Calculated properties

Cd5HgSe6 in P31m / HSE06 / volume 29.1 Å³ per atom
VNICl3 in P-1 / HSE06+D3 / lattice constant a 5.962 Å / lattice constant b 7.581 Å / lattice constant c 8.498 Å / density 3.022 g/cm³ / mean distance to the nearest neighbour 2.008 Å / mean spacing of the layers 7.625 Å